BaMg2CoH8 (P-3m1) by r²SCAN+rVV10, from the optical spectrum → Drude plasma frequency 2.76 eV